compound; space group; system; theory; remark; workfunction [eV]
Pd₄NiIn₅ (110); P4/mmm, tetragonal; 9.1 Å film; v2-sregTM; -; 4.53
SrPd₂Ge₂ (100); I4/mmm, tetragonal; 8.7 Å film; r2SCAN+rVV10; -; 3.93
Pd3AuCu; C2/c; (001) surface, 6.7 Å film; BLYP; -; 4.88
ZrTa₅Nb₄ (101); P4/mmm, tetragonal; 9.7 Å film; LDA; -; 3.36
CaMg₄Pd₂ (001); P4₂/mnm, tetragonal; 6.6 Å film; SCAN+rVV10; -; 3.76
BaAuGa2; R-3m; (11-20) surface, 8.8 Å film; r2SCAN; -; 2.90
Mg₂HfZr₃N₆ (010); C2/m, monoclinic; 9.5 Å film; PBEsol; -; 2.85
VAu3; P63/mmc; (0001) surface, 4.6 Å film; PBEsol+SOC; not the ground state; 4.95
CoNiCu₄ (112̄0); P3m1, trigonal; 7.5 Å film; BEEF-vdW; -; 4.60
Ag₅Cu (010); Amm2, orthorhombic; 7.0 Å film; HSE06; -; 4.13
RuPt₈ (110); I4/mmm, tetragonal; 17.6 Å film; HSE06; -; 5.69
Zr₂MoGe₂ (100); P4/mbm, tetragonal; 6.8 Å film; HISS+SOC; -; 3.95